formula & space group & method & remark & formation energy referenced to the P6/mmm phases of MgCo6Ge6 and MgCo6Si6 [meV atom⁻¹] \\
\hline
MgCo6Si2Ge4 & P-6m2 & DFT (r2SCAN) & doubtful: the cell and its end members may not have kept one structure & -1.754 \\